Formula & Functional & Remark & Result \\
\hline
BeSe(110)/InGaZnO$_{4}$(11-20) interface & r²SCAN+rVV10 & - & ideal work of separation 1.31 J/m²; shortest interatomic distance across the interface 1.51 Å; interface dipole barrier 1.56 eV \\
KAlF$_{4}$(001)/Bi$_{12}$GeO$_{20}$(100) interface & r²SCAN+rVV10 & - & ideal work of separation 0.321 J/m²; shortest interatomic distance across the interface 2.69 Å; interface dipole barrier -0.807 eV \\
Ti$_{3}$AlN(110)/GaF$_{3}$(10-14) interface & r²SCAN+rVV10 & this method failed a lab check: work of separation & ideal work of separation 3.35 J/m² \\
SiO$_{2}$(001) (P4$_{1}$2$_{1}$2)/LaBO$_{3}$(101) interface & r²SCAN+rVV10 & - & ideal work of separation 1.98 J/m²; shortest interatomic distance across the interface 1.68 Å; interface dipole barrier 4.66 eV \\
Fm-3m Pt(100) on Fm-3m RbI(100) & r²SCAN+rVV10 & this method failed a lab check: work of separation & ideal work of separation 0.776 J/m² \\
Ta$_{2}$Te$_{3}$(20-1)/NaErS$_{2}$(0001) interface & r²SCAN+rVV10 & this method failed a lab check: work of separation & ideal work of separation 0.294 J/m² \\
MgF$_{2}$(110)/KO(110) interface, lattice match 3 & r²SCAN+rVV10 & - & ideal work of separation 1.04 J/m²; shortest interatomic distance across the interface 1.97 Å; interface dipole barrier 3.13 eV \\
Fm-3m Pt(111) on P6/mmm HfB2(0001), fit 2 & r²SCAN+rVV10 & - & ideal work of separation 6.32 J/m²; shortest interatomic distance across the interface 2.58 Å; ΔΦ (Pt relative to HfB$_{2}$) 1.07 eV \\
Ge(110)/ScAlN$_{2}$(110) [wurtzite (10-10)] interface & r²SCAN+rVV10 & - & ideal work of separation 1.44 J/m²; shortest interatomic distance across the interface 1.97 Å; interface dipole barrier 1.95 eV \\
Pd(111)/TiGe$_{2}$(111) interface & r²SCAN+rVV10 & - & ideal work of separation 3.57 J/m²; shortest interatomic distance across the interface 2.28 Å; ΔΦ (Pd relative to TiGe$_{2}$) 0.790 eV \\
I4/mmm In(001) on F-43m BeSe(100) & r²SCAN+rVV10 & this method failed a lab check: work of separation & ideal work of separation 0.572 J/m² \\
Au(111)/Cs$_{2}$TeCl$_{6}$(111) interface, lattice match 2 & r²SCAN+rVV10 & this method failed a lab check: work of separation & ideal work of separation 0.384 J/m² \\
NaCl(100)/Sm$_{2}$O$_{2}$Te(101) interface, lattice match 3 & r²SCAN+rVV10 & - & ideal work of separation 0.638 J/m²; shortest interatomic distance across the interface 2.31 Å; interface dipole barrier 0.842 eV \\
P42/mnm SnO2(101) on P42/mnm TiO2(100) & r²SCAN+rVV10 & - & ideal work of separation 2.75 J/m²; shortest interatomic distance across the interface 1.99 Å; interface dipole barrier 0.00533 eV \\
AlF$_{3}$(01-12)/rhombohedral Al$_{2}$O$_{3}$(01-12) interface & r²SCAN+rVV10 & - & ideal work of separation 1.53 J/m²; shortest interatomic distance across the interface 1.72 Å; interface dipole barrier 3.14 eV \\
Li$_{2}$S(110)/PtP$_{2}$(110) interface & r²SCAN+rVV10 & - & ideal work of separation 1.16 J/m²; shortest interatomic distance across the interface 2.43 Å; interface dipole barrier -1.37 eV \\
Bi$_{2}$Te$_{2}$Se(0001)/tetragonal PbTiO$_{3}$(100) interface & r²SCAN+rVV10 & - & ideal work of separation 0.390 J/m²; shortest interatomic distance across the interface 3.23 Å; interface dipole barrier -0.445 eV \\
Cu(100)/CaSnF$_{6}$(01-12) interface, lattice match 3 & r²SCAN+rVV10 & this method failed a lab check: work of separation & ideal work of separation 0.392 J/m² \\
RuO$_{2}$(100)/AlTaO$_{4}$(010) interface & r²SCAN+rVV10 & this method failed a lab check: work of separation & ideal work of separation 1.10 J/m² \\
LiI(100)/TiCoSb(100) interface & r²SCAN+rVV10 & - & ideal work of separation 1.19 J/m²; shortest interatomic distance across the interface 2.68 Å; interface dipole barrier -1.12 eV \\
ZnTe(110)/CuGaTe$_{2}$(110) interface & r²SCAN+rVV10 & - & ideal work of separation 0.909 J/m²; shortest interatomic distance across the interface 2.54 Å; interface dipole barrier -0.0404 eV \\
Fm-3m LiBr(100) on I41/a BaWO4(001) & r²SCAN+rVV10 & - & ideal work of separation 0.741 J/m²; shortest interatomic distance across the interface 1.98 Å; interface dipole barrier 0.573 eV \\
AlN(0001)A/6H SiC(0001)B interface, lattice match 2 & r²SCAN+rVV10 & - & ideal work of separation 6.74 J/m²; shortest interatomic distance across the interface 1.81 Å; interface dipole barrier -2.67 eV \\
TaMoN(001)/δ-NbN(100) interface & r²SCAN+rVV10 & - & ideal work of separation 3.55 J/m²; shortest interatomic distance across the interface 2.23 Å; ΔΦ (TaMoN relative to NbN) -0.501 eV \\
Li$_{3}$Sb(110)/K$_{2}$S(110) interface, lattice match 3 & r²SCAN+rVV10 & - & ideal work of separation 0.586 J/m²; shortest interatomic distance across the interface 2.26 Å; interface dipole barrier 2.57 eV \\
ScTaO$_{4}$(110)/c-BN(110) interface & r²SCAN+rVV10 & - & ideal work of separation 1.76 J/m²; shortest interatomic distance across the interface 1.49 Å; interface dipole barrier -1.69 eV \\
WN(0001)/Pr(0001) interface & r²SCAN+rVV10 & - & ideal work of separation 4.78 J/m²; shortest interatomic distance across the interface 2.31 Å; ΔΦ (WN relative to Pr) 3.84 eV \\
TaC(100)/YH$_{2}$(111) interface & r²SCAN+rVV10 & - & ideal work of separation 2.07 J/m²; shortest interatomic distance across the interface 2.02 Å; ΔΦ (TaC relative to YH$_{2}$) 0.743 eV \\
KI(100)/Ba$_{3}$W$_{2}$O$_{9}$(01-12) interface & r²SCAN+rVV10 & - & ideal work of separation 0.266 J/m²; shortest interatomic distance across the interface 2.80 Å; interface dipole barrier 0.434 eV \\
Fm-3m MgO(100) on Pnma TcP3(100) & r²SCAN+rVV10 & - & ideal work of separation 0.572 J/m²; shortest interatomic distance across the interface 2.66 Å; interface dipole barrier -0.437 eV \\
Ir(001) on Ti-ended PbTiO3(100) (tetragonal perovskite structure) & r²SCAN+rVV10 & this method failed a lab check: a work of adhesion's change between two substrates & ideal work of separation 1.84 J/m²; work of adhesion (capped at twice the metal surface energy) 1.84 J/m²; wetting angle 119 deg \\
BaF$_{2}$(110)/MgSiAs$_{2}$(001) interface & r²SCAN+rVV10 & - & ideal work of separation 0.461 J/m²; shortest interatomic distance across the interface 1.91 Å; interface dipole barrier -1.70 eV \\